Computed values

Within r2SCAN+U, VWO4 in I41md is found to have a maximum on-site magnetic moment of 1.55 Bohr magnetons, a Js of 0.53 T and an energy by which FM order is favored over the best competing order of 4.6 meV per magnetic atom.
VLiO2 in I41/a was studied in DFT-HSE06, where its maximum on-site magnetic moment equals 1.49 Bohr magnetons, its Js equals 0.00 T and its energy by which FM order is favored over the best competing order equals -44 meV per magnetic atom.
Measurements on Fe0.2Co0.8 (alloy) find a saturation moment per atom of 1.95 μB. Co4Fe in P63/mmc was studied in DFT-r2SCAN, where its maximum on-site magnetic moment equals 2.86 Bohr magnetons, its Js equals 2.12 T, its absolute value of the spin polarization at EF equals 57 % and its energy by which FM order is favored over the best competing order equals 68 meV per magnetic atom.
Ni3Fe2S2 in R-3m was studied in DFT-PBEsol, where its maximum on-site magnetic moment equals 3.15 Bohr magnetons, its Js equals 0.97 T, its absolute value of the spin polarization at EF equals 71 % and its energy by which FM order is favored over the best competing order equals 24 meV per magnetic atom.
MnPd3O4 in Cmmm was studied in r2SCAN+U, where its maximum on-site magnetic moment equals 4.04 Bohr magnetons, its Js equals 0.00 T and its energy by which FM order is favored over the best competing order equals -14.2 meV per magnetic atom.
Cr3KO4 in Pmmm was studied in r2SCAN+U, where its maximum on-site magnetic moment equals 2.86 Bohr magnetons, its Js equals 0.00 T, its absolute value of the spin polarization at EF equals 0.0 % and its energy by which FM order is favored over the best competing order equals -96 meV per magnetic atom.
Within DFT-r2SCAN, GaRh3Ce2 in R-3m is found to have a maximum on-site magnetic moment of 0.66 Bohr magnetons, a Js of 0.15 T and an absolute value of the spin polarization at EF of 40 %.
TlFe2F7 in Ima2 was studied in r2SCAN+U, where its maximum on-site magnetic moment equals 4.04 Bohr magnetons, its Js equals 0.00 T and its energy by which FM order is favored over the best competing order equals -110 meV per magnetic atom.